DFT results

With r2SCAN+rVV10, we obtain for HfWSe4Cl2 [C2] a ΔHf of -1.2 eV/atom.

With DFT-r2SCAN, we obtain for Sc3RhO6 [#148] a ΔHf of -3.1 eV/atom.

With DFT-r2SCAN, we obtain for CaLaYO4 [Pnma] a ΔHf of -3.6 eV/atom.

With DFT-r2SCAN, we obtain for Cu3Ta7O19 [#176] a ΔHf of -2.7 eV/atom.

Calculations on Sn2(OH)Cl2F3 [#1] with r2SCAN+rVV10 yield a ΔHf of -1.9 eV/atom.

With DFT-PBEsol, we obtain for Ti5ZnSb3 [#193] a ΔHf of -0.6 eV/atom.

Calculations on SrP3 [#12] with r2SCAN+rVV10 yield a ΔHf of -0.8 eV/atom.

Calculations on Pt2Nb11N10 [#160] with DFT-r2SCAN yield a ΔHf of -1.2 eV/atom.

Calculations on NaAsS2 [C2/c] with DFT-r2SCAN yield a ΔHf of -0.7 eV/atom.

With DFT-r2SCAN, we obtain for K8Zn4Ge4O15(O2) [#4] a ΔHf of -1.8 eV/atom.

With DFT-r2SCAN, we obtain for Ag4Ir6O19 [#44] a ΔHf of -0.6 eV/atom.

With r2SCAN+U+rVV10, we obtain for delafossite copper(I) gallium oxide a ΔHf of -1.6 eV/atom.

With DFT-r2SCAN, we obtain for LaNiGe3 [I4mm] a ΔHf of -0.6 eV/atom.

Calculations on Cs2RbYH5F [#107] with DFT-r2SCAN yield a ΔHf of -0.9 eV/atom.

Calculations on BeSiAs2 [Pna21] with r2SCAN+rVV10 yield a ΔHf of -0.3 eV/atom.

With DFT-HSE06, we obtain for CaGa12O19 [#186] a ΔHf of -2.0 eV/atom.

Calculations on orthorhombic perovskite yttrium indate with DFT-r2SCAN yield a ΔHf of -2.8 eV/atom.

Calculations on Ca3ZnFe12Ti16O48 [#8] with r2SCAN+U yield a ΔHf of -2.7 eV/atom.

With r2SCAN+D4, we obtain for TaSeS2 [#11] a ΔHf of -0.8 eV/atom.

With DFT-r2SCAN, we obtain for CuMnS2 [#122] a ΔHf of -0.7 eV/atom.

With DFT-r2SCAN, we obtain for PbGd15O24 [#2] a ΔHf of -3.5 eV/atom.

With r2SCAN+rVV10, we obtain for Cs2Cd3S4 [#72] a ΔHf of -1.1 eV/atom.

With r2SCAN+rVV10, we obtain for HgWSe2 [P-6m2] a ΔHf of -0.4 eV/atom.

Calculations on TlV3O8 [#11] with r2SCAN+rVV10 yield a ΔHf of -2.4 eV/atom.